DFT results

r²SCAN+rVV10 gives NiCo (001) [Pnma, orthorhombic] (9.9 Å film) (remark: doubtful) a N(E) within ~0.2 eV of EF of 0.923 states/eV per atom and a spin polarization around the Fermi energy of -55.62 %. r²SCAN+rVV10 gives palladium-site silver in In4PdSr [P2_1/m, monoclinic] (1 in 4) (remark: doubtful) an energy of substitution of 1.15 eV. BEEF-vdW gives Cu15IrAl16O32 [R-3m] (remark: doubtful: the moment doesn't fit the electron count, so bands are partly filled on this k-mesh) a largest single-site spin moment (m_max) of 0.771 μB. HSE06 gives ZnAg4Ca5 (101) [P4/mmm, tetragonal] (14.3 Å film) a N(E) within ~0.2 eV of EF of 0.560 states/eV per atom. r2SCAN gives neutral zinc on the indium site in InZn2Mg5 [Fmmm, orthorhombic] (32-atom cell, from the pure elements) a formation enthalpy of 0.18 eV. r2SCAN gives Ga4In2As3Sb3 (10-10) [P31m, trigonal] (12.7 Å film) a mean nearest-neighbour distance of 2.525 angstrom, a separation of the film's two opposite outermost atomic planes of 11.35 angstrom and a shortest interatomic distance of 2.400 angstrom. HSE06 gives Pb4SrSeS4 [Imm2, orthorhombic] a ΔHf of -0.91 eV/atom. PBEsol predicts that silicon-site cobalt (next to 1 Ge, 2 Si and 1 Sn) in Si4Ge3Sn [Cmm2, orthorhombic] (1 in 16) (remark: doubtful) has a net spin magnetization integrated over the cell of 0.382 μB and a largest single-site spin moment (m_max) of 0.097 μB. r²SCAN+D3(BJ) predicts that ilmenite-type ZnGeO3 [R-3] has a ΔHf of -1.79 eV/atom. HSE06 gives WMo3Zr2O16 [P1, triclinic] a calculated band gap of 4.43 eV. r2SCAN gives TiAlSiN (10-10) [P6_3mc, hexagonal] (4.9 Å film) (remark: doubtful: a label or description may not fit the structure that was computed) an EA of 3.77 eV. PBEsol predicts that neutral ruthenium on the silicon site in Ru4Sc3Si [P4/mmm, tetragonal] (32-atom cell, from the pure elements) has a formation enthalpy of 2.46 eV.